At the DFT (r2SCAN) level, CuAlGaO4 (space group Imma, #74) shows a net spin moment of 0.14 μB per atom. At the DFT (PBEsol) level, TaAgAl (space group Imma, #74) shows an elastic-constant Debye temperature TD of 379.6 K. At the LAK level, L12 titanium trialuminide (space group Pm-3m, #221) (+0.5% biaxial strain parallel to (001)) shows a volume of 15.7 A^3/atom. According to DFT (r2SCAN), Cs4Li4PoTe3 (space group I4mm, #107) has a unit cell dimension a of 7.207 angstrom, a c-axis lattice parameter of 16.73 angstrom, a volumetric mass density of 4.400 g/cm^3 and an average nearest-neighbor distance ⟨dNN⟩ of 3.219 angstrom. According to DFT (PBEsol), CaSrBiAsO6 (space group R3) (remark: without LO-TO splitting) has a highest phonon wavenumber at q = 0 (without LO–TO splitting) of 662 cm^-1. According to hybrid DFT (HSE06), RuRh3 (space group P4/mmm, #123) (remark: doubtful: it includes the strain energy of another functional's geometry) has a formation energy per atom of 0.02 eV atom⁻¹. At the DFT (r2SCAN) level, Ba2Rh2Zn (space group R-3m, #166) (-0.8% biaxial strain parallel to (0001)) shows an out-of-plane strain ε⊥ for the (0001) orientation of 0.100 %. According to DFT (r2SCAN), ordered Sn0.5Si0.125Ge0.375 (space group Cm, #8) has a formation energy per atom of 0.07 eV atom⁻¹. At the DFT (PBEsol) level, TiAuGa2 (space group P4/mmm) (remark: without LO-TO splitting) shows a highest phonon wavenumber at q = 0 (without LO–TO splitting) of 250 cm^-1. At the hybrid DFT (HSE06) level, RbAu2PS4 (space group I222, #23) (remark: without LO-TO splitting) shows a highest phonon wavenumber at q = 0 (without LO–TO splitting) of 545 cm^-1. At the hybrid DFT (HSE06) level, W3VSi4 (space group Pmmm, #47) shows a volume of 13.8 A^3/atom. According to SevenNet-0 (machine-learned potential), In4BiSb2Se (space group I-42m) has a formation energy per atom of -0.17 eV atom⁻¹. At the BEEF-vdW level, Ag2WSe4 (space group I-42m, #121) (remark: doubtful: it relaxed to a cell whose proportions differ from the given one's by over 8%) shows a volume of 31.2 A^3/atom. According to DFT (r2SCAN), InGa2NAs2 (space group Cm, #8) has a formation energy per atom of -0.25 eV atom⁻¹. According to PBEsol+DMFT, TiIrZnAl (space group F-43m, #216) has a largest persistent d-electron local moment in the paramagnet of 0.000 μB and a largest instantaneous d-shell magnetic moment of 1.616 μB. According to revTPSS, LiAuO2 (space group Cmcm) (remark: doubtful) has a hole effective mass mh* harmonically averaged over directions of 1.902 m_e.